First-principles data

freestanding Hf0.5Zr0.5O2 membrane with (-111) faces and 5 cation layers, derived from the monoclinic P21/c polymorph, Hf and Zr on alternating planes, each surface covered with 1 NH3 per 44 Å² cell
functional: r²SCAN+rVV10
remark: not checked against measurements
⟨M–O⟩ bond length of 4-coordinated surface O atoms: 2.19 angstrom
average Bader charge of 4-fold coordinated surface O: -1.36 e